| compound | system | method | remark | result |
|---|---|---|---|---|
| H at an O vacancy site in amorphous In Ga oxide with In and Ga in the atomic ratio 2:1 | averaged over sites | DFT-HSE06 | a learned potential made the glass; not checked against measurements; leaves out levels buried in the valence band, so may be too shallow; some of its traps are shallow in r2SCAN, and may ionise in a larger cell | occupied defect Kohn–Sham eigenvalue relative to the CBM, charge -1 -0.67 eV |
| interstitial H in amorphous In-Ga-Zn oxide (In:Ga:Zn = 2:1:3) | mean over sites | HSE06 (relaxed in HSE06) | a learned potential made the glass; not checked against measurements; leaves out levels buried in the valence band, so may be too shallow; some of its traps are shallow in r2SCAN, and may ionise in a larger cell | filled Kohn-Sham defect level relative to the conduction band minimum (charge -1, as a hydroxyl beside two trapped electrons) -0.84 eV |
| oxygen vacancy in amorphous In–Ga–Zn–O (In:Ga:Zn = 2:3:1) | averaged over sites | HSE06 (relaxed in HSE06) | a learned potential made the glass; probably too shallow; leaves out levels buried in the valence band, so may be too shallow; some of its traps are shallow in r2SCAN, and may ionise in a larger cell | occupied defect Kohn–Sham eigenvalue relative to the CBM, charge 0 -1.62 eV |
| an O vacancy holding one H in amorphous In-Ga oxide (In:Ga = 1:2) | mean over sites | DFT-HSE06 | a learned potential made the glass; not checked against measurements; leaves out levels buried in the valence band, so may be too shallow; some of its traps are shallow in r2SCAN, and may ionise in a larger cell | occupied defect Kohn–Sham eigenvalue relative to the CBM, charge -1 -1.18 eV |
| interstitial H in amorphous In-Ga-Zn oxide (In:Ga:Zn = 1:1:2) | mean over sites | HISS | a learned potential made the glass; not checked against measurements; leaves out levels buried in the valence band, so may be too shallow; some of its traps are shallow in r2SCAN, and may ionise in a larger cell | filled Kohn-Sham defect level relative to the conduction band minimum (charge -1, as a hydroxyl beside two trapped electrons) -1.24 eV |
| an O vacancy holding one H in amorphous Ga-Zn oxide (Ga:Zn = 1:5) | mean over sites | HISS | a learned potential made the glass; not checked against measurements; leaves out levels buried in the valence band, so may be too shallow; some of its traps are shallow in r2SCAN, and may ionise in a larger cell | occupied defect Kohn–Sham eigenvalue relative to the CBM, charge -1 -1.50 eV |
| H at an O vacancy site in amorphous In Ga oxide with In and Ga in the atomic ratio 1:5 | averaged over 9 sites with In1Ga2 surroundings | DFT-HSE06 | a learned potential made the glass; not checked against measurements; leaves out levels buried in the valence band; some of its traps are shallow in r2SCAN, and may ionise in a larger cell | occupied defect Kohn–Sham eigenvalue relative to the CBM, charge -1 -1.29 eV |
| H interstitial in 4:1:1 (In:Ga:Zn) amorphous In-Ga-Zn oxide | averaged over sites | HSE06 (relaxed in HSE06) | a learned potential made the glass; not checked against measurements; leaves out levels buried in the valence band, so may be too shallow; some of its traps are shallow in r2SCAN, and may ionise in a larger cell | filled Kohn-Sham defect level relative to the conduction band minimum (charge -1, as a hydroxyl beside two trapped electrons) -0.84 eV |
| H at an O vacancy site in amorphous In Ga oxide with In and Ga in the atomic ratio 1:1 | averaged over 4 sites with In3Ga1 surroundings | DFT-HSE06 | a learned potential made the glass; not checked against measurements; leaves out levels buried in the valence band; some of its traps are shallow in r2SCAN, and may ionise in a larger cell | occupied defect Kohn–Sham eigenvalue relative to the CBM, charge -1 -0.96 eV |
| oxygen vacancy in amorphous In–Ga–Zn–O (In:Ga:Zn = 1:2:1) | averaged over 8 sites with 1 In and 2 Ga around the O site | DFT-HSE06 | a learned potential made the glass; probably too shallow; leaves out levels buried in the valence band | occupied defect Kohn–Sham eigenvalue relative to the CBM, charge 0 -1.77 eV |
| oxygen vacancy occupied by one hydrogen atom in low-density amorphous InGaZnO₄ (ρ = 5.24 g/cm³) | averaged over sites | DFT-HSE06 | a learned potential made the glass; not checked against measurements; leaves out levels buried in the valence band, so may be too shallow; some of its traps are shallow in r2SCAN, and may ionise in a larger cell | occupied defect Kohn–Sham eigenvalue relative to the CBM, charge -1 -1.00 eV |
| O-vacancy defect in an a-Ga-Zn-O film composition of Ga:Zn = 1:2 (atomic) | averaged over 5 sites with 1 Ga and 2 Zn around the O site | DFT-HSE06 | a learned potential made the glass; probably too shallow; leaves out levels buried in the valence band | occupied defect Kohn–Sham eigenvalue relative to the CBM, charge 0 -1.97 eV |
| an O vacancy holding one H in amorphous In-Ga-Zn oxide (In:Ga:Zn = 1:3:2) | mean over sites | HISS | a learned potential made the glass; not checked against measurements; leaves out levels buried in the valence band, so may be too shallow; some of its traps are shallow in r2SCAN, and may ionise in a larger cell | occupied defect Kohn–Sham eigenvalue relative to the CBM, charge -1 -1.79 eV |
| H interstitial in 4:2:3 (In:Ga:Zn) amorphous In-Ga-Zn oxide | averaged over sites | HSE06 (relaxed in HSE06) | a learned potential made the glass; not checked against measurements; leaves out levels buried in the valence band, so may be too shallow; some of its traps are shallow in r2SCAN, and may ionise in a larger cell | filled Kohn-Sham defect level relative to the conduction band minimum (charge -1, as a hydroxyl beside two trapped electrons) -0.83 eV |
| H at an O vacancy site in amorphous Ga Zn oxide with Ga and Zn in the atomic ratio 5:1 | averaged over sites | DFT-r2SCAN | a learned potential made the glass; not checked against measurements; leaves out levels buried in the valence band, so may be too shallow | occupied defect Kohn–Sham eigenvalue relative to the CBM, charge -1 -1.17 eV |
| an O vacancy in amorphous In-Ga-Zn oxide (In:Ga:Zn = 10:1:1) | mean over sites | HSE06 (relaxed in HSE06) | a learned potential made the glass; probably too shallow; leaves out levels buried in the valence band, so may be too shallow; some of its traps are shallow in r2SCAN, and may ionise in a larger cell | occupied defect Kohn–Sham eigenvalue relative to the CBM, charge 0 -1.03 eV |
| O-vacancy defect in an a-In-Ga-O film composition of In:Ga = 3:1 (atomic) | averaged over 5 sites with 2 In and 1 Ga around the O site | DFT-HSE06 | a learned potential made the glass; probably too shallow; leaves out levels buried in the valence band; some of its traps are shallow in r2SCAN, and may ionise in a larger cell | occupied defect Kohn–Sham eigenvalue relative to the CBM, charge 0 -1.04 eV |
| oxygen vacancy in amorphous In–Ga–Zn–O (In:Ga:Zn = 1:3:6) | averaged over sites | HSE06 (relaxed in HSE06) | a learned potential made the glass; probably too shallow; leaves out levels buried in the valence band, so may be too shallow; some of its traps are shallow in r2SCAN, and may ionise in a larger cell | occupied defect Kohn–Sham eigenvalue relative to the CBM, charge 0 -1.71 eV |